Calculated properties

| Crystal | Space group | Method | Formation energy per atom [eV per atom] |
|---|---|---|---|
| Ti2MnRu | P4/mmm, tetragonal | DFT-r2SCAN | -0.48 |
| Ca2HfTiP4 | P2/m, monoclinic | DFT-r2SCAN | -1.35 |
| La3CrS6 | Pnnm | DFT-r2SCAN | -2.14 |
| La2In3Sn3 | Pmmm, orthorhombic | DFT-r2SCAN | -0.60 |
| TaNbSe3 | Ama2, orthorhombic | r2SCAN+rVV10 | -0.88 |
| Ba4AsBr3 | Cmmm, orthorhombic | r2SCAN+rVV10 | -1.89 |
| Ba2YFe3O8 | P4/mmm, tetragonal | r2SCAN+U | -2.56 |
| MgPdPt4 | P21/m, monoclinic | DFT-r2SCAN | -0.39 |
| La3Pt4Al4 | Immm, orthorhombic | DFT-r2SCAN | -1.19 |
| Nd(HCO2)3 | R3m, rhombohedral | DFT-r2SCAN | -1.54 |
| Y2Mo3O12 | C2/c | DFT-r2SCAN | -2.73 |
| NaPaCl5 | C2/c | r2SCAN+rVV10 | -2.18 |
| KLiF2 | P4/nmm, tetragonal | DFT-r2SCAN | -3.04 |
| Sc2SbS | R3m, rhombohedral | DFT-r2SCAN | -1.50 |
| SrCuN | C2/c | DFT-r2SCAN | -0.55 |
| Hf2ON2 | P1, triclinic | DFT-r2SCAN | -2.40 |
| Y3AgAu2 | P4/mmm | DFT-r2SCAN | -0.72 |
| Na2VBr4 | Cmmm, orthorhombic | r2SCAN+U+rVV10 | -1.53 |
| Mn3Co2RuAs3 | Amm2, orthorhombic | DFT-r2SCAN | -0.30 |
| Cs2Rb2TeSe | P4mm, tetragonal | r2SCAN+rVV10 | -1.24 |
| Y3Pd2Ga7 | Cmmm, orthorhombic | DFT-r2SCAN | -0.74 |
| EuMg2Sb2 | P-3m1, trigonal | r2SCAN+rVV10 | -0.91 |
| Sc4Co2In5 | P2/m, monoclinic | DFT-r2SCAN | -0.44 |
| Ir2Zn2Ga | P4/mbm, tetragonal | DFT-r2SCAN | -0.29 |
| BaSbS2F | P4/nmm, tetragonal | DFT-r2SCAN | -1.89 |
| Zr6RhIn | R-3, rhombohedral | DFT-r2SCAN | -0.30 |
| Sc2NbRu3 | Cmmm, orthorhombic | DFT-r2SCAN | -0.62 |
| CsK2I3 | Immm | r2SCAN+rVV10 | -1.70 |
| TiCr2Pt9 | P4/mmm, tetragonal | DFT-r2SCAN | -0.54 |
| Pt3Ag2 | I4/mmm, tetragonal | DFT-r2SCAN | -0.01 |
| FeRuSb6 | C2/m, monoclinic | r2SCAN+rVV10 | -0.07 |
| Sr2AgIn3 | Cm, monoclinic | DFT-r2SCAN | -0.53 |